Computed values

Cl6 Li1 Na1 Sb1 in P-31c | r2SCAN+rVV10 | effective density of valence states at 300 K: 1.8e+21 per cm³ | distance to the next valence band of its spin: 0.00 eV | distance to the valence top of the other spin: 1.54 eV